{"compound": "reaction Mo((CH3)3CN)2(N(CH3)2)* → Mo((CH3)3CN)2* + N(CH3)2* on Mo(111)", "method": "optB88-vdW//rev-vdW-DF2", "remark": "this method puts whole depositions too far uphill", "reaction energy (each species adsorbed separately) [eV]": -0.73}